Crystal, Symmetry, Functional, Energy of formation [eV/atom]
WLa2N3, #71, r²SCAN, -1.3
Ag3Ca5, #140, r²SCAN, -0.3